| Crystal | Space group | Theory | Bulk modulus [GPa] |
|---|---|---|---|
| chromium vanadium fluoride CrVF6 | R-3 | PET-OMat-S (machine-learned potential) | 27 |